{"formula": "Ga3NP2", "sg": "Imm2", "case": "(010) surface, 16.4 Å film", "xc": "HSEsol", "computed band gap [eV]": 1.07}